First-principles data

At the r2SCAN meta-GGA level, the F interstitial in Mo₃C₂ (space group R-3c) shows a binding energy of a single interstitial F atom of 0.97 eV, a relaxation volume Ω_rel of an interstitial fluorine atom of 6.0 Å^3 and a net cell magnetic moment change ΔM for one added F atom of 0.00 Bohr magnetons.
According to r2SCAN meta-GGA, the F interstitial in HgSb₂ (space group P-3m1) has a binding energy of a single interstitial F atom of 2.32 eV, a relaxation volume Ω_rel of an interstitial fluorine atom of 27.2 Å^3 and a net cell magnetic moment change ΔM for one added F atom of 0.00 Bohr magnetons.
At the revTPSS level, the F interstitial in ScHf₂N₃ (space group P-3m1) shows a binding energy of a single interstitial F atom of 0.24 eV, a relaxation volume Ω_rel of an interstitial fluorine atom of 11.6 Å^3 and a net cell magnetic moment change ΔM for one added F atom of 0.00 Bohr magnetons.
At the r2SCAN meta-GGA level, interstitial F in CdZn3Se4 (space group P-43m) (remark: may include the filling of a band) shows a binding energy of a single interstitial F atom of 1.45 eV.
According to r²SCAN+rVV10, the F interstitial in HgCdTe₂ (space group R3m) has a binding energy of a single interstitial F atom of 2.27 eV, a relaxation volume Ω_rel of an interstitial fluorine atom of -4.7 Å^3 and a net cell magnetic moment change ΔM for one added F atom of 0.00 Bohr magnetons.
According to r2SCAN meta-GGA, the F interstitial in Ti₂In₂N (space group R-3m) has a binding energy of a single interstitial F atom of 2.83 eV, a relaxation volume Ω_rel of an interstitial fluorine atom of 8.5 Å^3 and a net cell magnetic moment change ΔM for one added F atom of 0.00 Bohr magnetons.
At the r2SCAN meta-GGA level, the F interstitial in Mo₅C₂ (space group C2/c) shows a binding energy of a single interstitial F atom of 0.16 eV, a relaxation volume Ω_rel of an interstitial fluorine atom of 10.4 Å^3 and a net cell magnetic moment change ΔM for one added F atom of 0.00 Bohr magnetons.
At the r2SCAN meta-GGA level, interstitial F in Sc2Zr3N4 (space group P-3m1) (remark: with one N atom pushed out of its site, with the framework broken) shows a binding energy of a single interstitial F atom of 4.66 eV.
According to r2SCAN meta-GGA, interstitial F in Ni7Si3 (space group C2/m) (remark: with the framework broken) has a binding energy of a single interstitial F atom of -0.59 eV.
At the r2SCAN meta-GGA level, the F interstitial in Sc₆N₅ (space group C2/m) shows a binding energy of a single interstitial F atom of 5.86 eV, a relaxation volume Ω_rel of an interstitial fluorine atom of 0.1 Å^3 and a net cell magnetic moment change ΔM for one added F atom of 0.00 Bohr magnetons.
At the r2SCAN meta-GGA level, the F interstitial in Hf₂CN (space group R-3m) shows a binding energy of a single interstitial F atom of 0.25 eV, a relaxation volume Ω_rel of an interstitial fluorine atom of 11.7 Å^3 and a net cell magnetic moment change ΔM for one added F atom of 0.00 Bohr magnetons.
At the r2SCAN meta-GGA level, the F interstitial in Pd₆Ag₃Te (space group P2₁/m) shows a binding energy of a single interstitial F atom of 1.02 eV, a relaxation volume Ω_rel of an interstitial fluorine atom of 16.8 Å^3 and a net cell magnetic moment change ΔM for one added F atom of 0.00 Bohr magnetons.
At the r2SCAN meta-GGA level, interstitial F in GaTi3N2 (space group P63/mmc) shows a binding energy of a single interstitial F atom of 2.07 eV, a relaxation volume Ω_rel of an interstitial fluorine atom of 6.5 Å^3 and a net cell magnetic moment change ΔM for one added F atom of 0.00 Bohr magnetons.
At the r2SCAN meta-GGA level, the F interstitial in Sc₃RhO (space group Cmcm) shows a binding energy of a single interstitial F atom of 4.56 eV, a relaxation volume Ω_rel of an interstitial fluorine atom of 8.0 Å^3 and a net cell magnetic moment change ΔM for one added F atom of 0.00 Bohr magnetons.
At the r²SCAN+rVV10 level, the F interstitial in Nb₂Te₃ (space group C2/m) shows a binding energy of a single interstitial F atom of 2.37 eV, a relaxation volume Ω_rel of an interstitial fluorine atom of 79.9 Å^3 and a net cell magnetic moment change ΔM for one added F atom of 0.00 Bohr magnetons.
According to BEEF-vdW, the F interstitial in Sc₂CuGa₈ (space group P4/mmm) has a binding energy of a single interstitial F atom of 2.47 eV, a relaxation volume Ω_rel of an interstitial fluorine atom of 3.4 Å^3 and a net cell magnetic moment change ΔM for one added F atom of 0.00 Bohr magnetons.
At the r2SCAN meta-GGA level, interstitial F in HfZr2C2 (space group C2/c) shows a binding energy of a single interstitial F atom of 4.64 eV, a relaxation volume Ω_rel of an interstitial fluorine atom of 1.3 Å^3 and a net cell magnetic moment change ΔM for one added F atom of 0.00 Bohr magnetons.
According to r2SCAN meta-GGA, the F interstitial in Sc₂MgO (space group R-3m) has a binding energy of a single interstitial F atom of 4.94 eV, a relaxation volume Ω_rel of an interstitial fluorine atom of 8.2 Å^3 and a net cell magnetic moment change ΔM for one added F atom of 0.00 Bohr magnetons.
According to r2SCAN meta-GGA, the F interstitial in Mg₂InSbN₄ (space group Pmn2₁) (remark: may include the filling of a band) has a binding energy of a single interstitial F atom of 0.98 eV.
According to r2SCAN meta-GGA, interstitial F in Ta5Al3C (space group P63/mcm) has a binding energy of a single interstitial F atom of 0.58 eV, a relaxation volume Ω_rel of an interstitial fluorine atom of 10.1 Å^3 and a net cell magnetic moment change ΔM for one added F atom of 0.00 Bohr magnetons.
According to r²SCAN+rVV10, the F interstitial in MgCd₃Te₄ (space group Amm2) (remark: may include the filling of a band) has a binding energy of a single interstitial F atom of 3.07 eV.
According to BEEF-vdW, the F interstitial in ScHf₅ (space group P-62m) has a binding energy of a single interstitial F atom of 3.62 eV, a relaxation volume Ω_rel of an interstitial fluorine atom of 7.3 Å^3 and a net cell magnetic moment change ΔM for one added F atom of 0.00 Bohr magnetons.
According to r2SCAN meta-GGA, interstitial F in GaTi4N3 (space group P63/mmc) has a binding energy of a single interstitial F atom of 2.01 eV, a relaxation volume Ω_rel of an interstitial fluorine atom of 6.2 Å^3 and a net cell magnetic moment change ΔM for one added F atom of 0.00 Bohr magnetons.
At the r2SCAN meta-GGA level, the F interstitial in BaCu₈P₄ (space group I4/m) shows a binding energy of a single interstitial F atom of 2.60 eV, a relaxation volume Ω_rel of an interstitial fluorine atom of 13.7 Å^3 and a net cell magnetic moment change ΔM for one added F atom of 0.00 Bohr magnetons.